Relaxed structures from a DFT study of these cases:
- bulk wurtzite AlN; stress-free
- bulk bcc W; stress-free
- a shorted capacitor of wurtzite AlN (0001) between W(110) electrodes; 8 cation planes thick, bcc W strained to fit the film, abrupt single-domain model

They can include metastable forms, forms that only their symmetry keeps from distorting, and reference structures, such as a clean host or a free molecule. Many lattices were held, and may come from another functional. Learned potentials proposed many of the starting structures, and made any amorphous part.

A periodic stack of film and electrode (40 Al, 39 N and 30 W atoms), relaxed in r2SCAN+rVV10 with its third lattice vector free:
109
Lattice="0 5.3705 0 -7.7517 2.6853 0 4.2833 -0.8607 31.5919" pbc="T T T"
Al -4.577 2.606 -0.002
N -4.583 2.663 1.907
N -1.478 2.691 1.905
N -6.152 5.318 1.883
N -3.034 5.329 1.931
N 0.079 5.34 1.901
Al -1.485 0.876 2.382
Al -3.036 3.557 2.444
Al 0.078 3.555 2.431
Al -4.593 6.223 2.411
Al -6.132 3.548 2.453
N -4.592 6.235 4.344
N -1.48 0.869 4.351
N -3.035 3.548 4.382
N -6.132 3.55 4.363
N 0.073 3.556 4.372
Al -1.479 2.656 4.794
Al -4.591 2.645 4.915
Al -6.126 5.336 4.917
Al -3.04 5.351 4.894
Al 0.07 5.351 4.909
N -4.576 2.652 6.818
N -6.143 5.339 6.818
N -3.027 5.35 6.805
N 0.059 5.348 6.812
Al -1.485 0.841 7.424
Al -6.13 3.554 7.423
Al -3.062 3.57 7.418
Al 0.097 3.57 7.423
Al -4.587 6.239 7.424
N -1.484 0.882 9.286
N -6.133 3.552 9.296
N -3.024 3.553 9.283
N 0.058 3.553 9.286
N -4.585 6.236 9.297
Al -4.586 2.655 9.923
Al -1.483 2.663 9.928
Al -6.133 5.34 9.924
Al -3.037 5.35 9.922
Al 0.07 5.35 9.923
N -4.584 2.663 11.791
N -1.482 2.66 11.791
N -6.137 5.347 11.791
N -3.031 5.345 11.785
N 0.066 5.344 11.786
Al -1.481 0.868 12.425
Al 1.613 0.872 12.428
Al -3.033 3.555 12.425
Al 0.067 3.558 12.432
Al -4.583 6.241 12.423
N -1.48 0.866 14.287
N 1.604 0.878 14.297
N -3.033 3.555 14.287
N 0.069 3.562 14.299
N -4.579 6.244 14.289
Al -4.592 2.669 14.918
Al -1.482 2.653 14.923
Al 1.623 2.672 14.934
Al -3.027 5.344 14.928
Al 0.058 5.348 14.948
N -1.481 2.643 16.781
N -4.61 2.681 16.775
N 1.629 2.691 16.806
N -3.023 5.335 16.794
N 0.052 5.352 16.834
Al -3.05 3.518 17.447
Al -1.501 0.87 17.516
Al 1.588 0.912 17.477
Al 0.061 3.551 17.468
Al -4.541 6.278 17.457
W -2.858 1.502 20.033
W -0.249 2.372 20.041
W 2.354 3.21 20.037
W -0.202 5.049 19.973
W 2.433 0.518 20.056
W -2.788 4.19 20.079
W 1.077 1.454 22.247
W -1.5 3.258 22.244
W -4.085 2.356 22.278
W 1.072 4.146 22.255
W -4.089 5.048 22.269
W -1.493 5.944 22.261
W 2.366 0.57 24.504
W -2.794 1.466 24.506
W -0.207 2.36 24.507
W 2.365 3.254 24.499
W -2.795 4.149 24.509
W -0.212 5.046 24.486
W 1.077 1.454 26.726
W -1.5 3.278 26.734
W 1.088 4.146 26.741
W -4.09 5.029 26.745
W -1.508 5.966 26.745
W -4.084 2.336 26.752
W 2.296 3.17 28.946
W -2.829 4.203 28.902
W -2.765 6.822 28.932
W 2.409 0.436 28.958
W -0.235 2.464 28.953
W -0.221 5.153 28.983
N -1.851 2.627 30.926
N 1.23 2.71 30.988
N -3.358 5.41 30.96
N 2.771 0.053 31.177
N -0.294 5.336 31.165
Al 2.805 1.837 31.528
Al -1.835 4.453 31.532
Al -3.423 1.819 31.576
Al 1.249 4.485 31.57
